Simulation summary

Fe7Co5Ni2 [P4/mmm] by HSE06 -> density of states within about 0.4 eV of the Fermi level 0.170 states/eV per atom, spin polarisation near the Fermi level 32.79 %, largest spin moment on one atom 3.371 μB
rhombohedral HfTiN$_2$ (hafnium titanium nitride) [#160], neutral hafnium-on-titanium antisite defect (Hf$_{Ti}$), 28-atom cell, from the pure elements by PBEsol -> formation energy 0.02 eV
Ba2Pt6GaGe [R-3m] by BEEF-vdW -> density of states within about 0.4 eV of the Fermi level 0.393 states/eV per atom
orthorhombic Mg$_2$Pt$_5$Sb (magnesium platinum antimonide) [#55], neutral magnesium-on-antimony antisite defect (Mg$_{Sb}$), 32-atom cell by LDA -> density of states within about 0.4 eV of the Fermi level 0.280 states/eV per atom